First-principles data

Crystal & Symmetry & Theory & Volume [Å³ per atom] \\
\hline
SrAlSn & P6$_{3}$/mmc & DFT-r2SCAN & 28.8 \\